Calculated properties

Formula; Symmetry; Case; Method; Remark; Result
MoNi₂(001); Cmcm; d_slab = 6.2 Å; DFT-PBEsol; -; density of states within about 0.2 eV of the Fermi level 0.844 states/eV per atom
Hf₃Ta₂S₃Se₇; P3m1; neutral selenium vacancy (VSe) (site 7 of 7), 45-site supercell; r²SCAN+D3(BJ); -; "mean outward shift of the defect site's first shell of neighbours 0.238 Å; largest shift of a host atom 0.257 Å"
GaAl2P3; P31m; -; DFT-r2SCAN; -; "computed widest gap near the Fermi level 1.996 eV; computed gap between filled and empty levels 1.996 eV"
Nb5Si3; P63/mcm; Pb substituting for Si, 1 in 12; DFT-r2SCAN; -; substitution energy 2.80 eV
IrSbTe; P213; -; TASK; -; hole mass (harmonic mean over directions) 0.271 m_e
tantalum monocarbide; P6₃/mmc; neutral carbon interstitial (Cᵢ), 36-site supercell; DFT-PBEsol; -; density of states within about 0.4 eV of the Fermi level 0.404 states/eV per atom
SrZnOTe(112̄0); P6₃mc; d_slab = 8.3 Å; HISS; -; ionization potential 5.58 eV
Pd₃PtNi₆; Pm; -; DFT-r2SCAN; -; "density 11.40 g/cm³; mean distance to the nearest neighbour 2.494 Å; lattice constant a 6.339 Å; lattice constant b 2.666 Å; lattice constant c 7.675 Å; β of the conventional cell 103.4 °"
Sr₄CrFeO₆; C2/m; -; DFT-r2SCAN; "not the ground state; doubtful: the run may have ended in a false, metastable or unconverged electronic or spin state"; volume 14.7 Å³ per atom
americium(III) oxychloride; P4/nmm; iodine at the chlorine position (ICl), 1 out of 8; DFT-PBEsol; doubtful; "density of states within about 0.4 eV of the Fermi level 1.401 states/eV per atom; spin polarisation near the Fermi level 100 %"
MgSc₂Se(112̄0); R3̄m; d_slab = 5.4 Å; vdW-DF2; doubtful: it includes the strain energy of another functional's geometry; surface energy 0.79 J/m²
Mg2Sc3Ni2; Cmmm; -; vdW-DF-cx; -; net moment 0.00 μB per atom
InAl₂BAs₄; R3m; -; DFT-r2SCAN; -; energy of formation -0.22 eV per atom
hexagonal niobium diboride; -; lanthanum at the niobium position (LaNb), 1 out of 8; DFT-HSE06; doubtful: it includes the strain energy of another functional's geometry; substitution energy 3.57 eV
SrSnS₂(100); P2₁/m; d_slab = 8.4 Å; HISS; -; ionization potential 5.01 eV
Ti₄Ni₅Ag₃Al₄; P4̄3m; -; DFT-PBEsol; -; "density of states within about 0.4 eV of the Fermi level 0.617 states/eV per atom; highest zone-centre vibration of the computed cell 327.2 cm⁻¹"